According to r2SCAN, LaScZn₄ [#191] has a nearest neighbours (Zn–Zn) of 2.53 Å, a nearest neighbours (Sc–Zn) of 2.91 Å and a nearest neighbours (La–Zn) of 3.36 Å.
At the r2SCAN level, KPO₃ [#62] shows a nearest neighbours (P–O) of 1.49 Å and a nearest neighbours (K–O) of 2.75 Å.
At the r2SCAN level, Ba₂Cu₄SnSb₃ [#115] shows a nearest neighbours (Cu–Sb) of 2.66 Å, a nearest neighbours (Cu–Sn) of 2.73 Å and a nearest neighbours (Ba–Cu) of 3.48 Å.
According to r2SCAN, Y₅Fe₂In₄ [#55] has a nearest neighbours (Fe–In) of 2.80 Å, a nearest neighbours (Y–Fe) of 2.90 Å and a nearest neighbours (Y–In) of 3.19 Å.
At the r2SCAN+U level, Ca₃LaMn₄O₁₂ [#6] shows a nearest neighbours (Mn–O) of 1.89 Å, a nearest neighbours (Ca–O) of 2.33 Å and a nearest neighbours (La–O) of 2.41 Å.
According to r2SCAN+U, Ra₂NiTe₃O₁₂ [#166] has a nearest neighbours (Te–O) of 1.86 Å, a nearest neighbours (Ni–O) of 2.05 Å and a nearest neighbours (Ra–O) of 2.90 Å.
At the r2SCAN level, Pd₄Cu₃Ag [#123] shows a nearest neighbours (Pd–Cu) of 2.58 Å and a nearest neighbours (Pd–Ag) of 2.69 Å.
According to r2SCAN, Y2Pd2In [Cmmm] has a nearest neighbours (Pd–Pd) of 2.75 Å, a nearest neighbours (Pd–In) of 2.80 Å and a nearest neighbours (Y–Pd) of 2.88 Å.
According to r2SCAN, Sr₂NiPt₃Ge₄ [#115] has a nearest neighbours (Ni–Ge) of 2.49 Å, a nearest neighbours (Pt–Ge) of 2.49 Å and a nearest neighbours (Sr–Ni) of 3.33 Å.
According to r2SCAN+U, Na₂BaNpCl₈ [#10] has a nearest neighbours (Np–Cl) of 2.60 Å, a nearest neighbours (Na–Cl) of 2.72 Å and a nearest neighbours (Ba–Cl) of 2.93 Å.
At the r2SCAN+rVV10 level, InTaOI4 [C2] shows a nearest neighbours (Ta–O) of 1.88 Å, a nearest neighbours (Ta–I) of 2.77 Å and a nearest neighbours (In–I) of 3.45 Å.
At the r2SCAN level, ordered K₁.₅Na₀.₅AgH₃ [#164] shows a nearest neighbours (Ag–H) of 1.76 Å, a nearest neighbours (Na–H) of 2.38 Å and a nearest neighbours (K–H) of 2.64 Å.
According to r2SCAN, Zr₃RhC [#63] has a nearest neighbours (Zr–C) of 2.31 Å and a nearest neighbours (Zr–Rh) of 2.74 Å.
According to r2SCAN+rVV10, TlMnPuS₃ [#11] has a nearest neighbours (Mn–S) of 2.36 Å, a nearest neighbours (Pu–S) of 2.75 Å and a nearest neighbours (Tl–S) of 3.13 Å.
At the r2SCAN level, ZnGaAl₁₄ [#38] shows a nearest neighbours (Al–Al) of 2.81 Å, a nearest neighbours (Ga–Al) of 2.81 Å and a nearest neighbours (Zn–Al) of 2.82 Å.
According to r2SCAN, LaAgIn [P-62m] has a nearest neighbours (Ag–In) of 2.91 Å and a nearest neighbours (La–Ag) of 3.22 Å.